First-principles data

| Compound | Case | Functional | Remark | ε(-1/-3) − E_VBM, a-Si3N4 [eV] |
|---|---|---|---|---|
| N vacancy near the interface of SiO2 on Si3N4 (model 2) | layer: amorphous Si3N4, distance from interface 2: 6.3 Å, bonded atoms: 3 Si | TASK | one site in one model; the glass itself may hold the carrier; the defect moves or rebonds away from this site; not converged with the cell's size; the same calculation in HSE06 missed its lab check | 3.64 |